At the r2SCAN+rVV10 level, NiScSe (space group P-1) (remark: the magnetic order is undecided) shows a magnetic moment of 0.09 μB/atom. At the r2SCAN+U level, CuTiO$_{2}$ (space group Cmcm, no. 63) shows a magnetic moment of 0.00 μB/atom. At the r2SCAN+rVV10 level, NaMoGeP$_{3}$ (space group P3m1, no. 156) shows a magnetic moment of 0.00 μB/atom. At the r²SCAN level, Ni3Fe5AlCr3O15N (space group Cm) shows a magnetic moment of 0.36 μB/atom.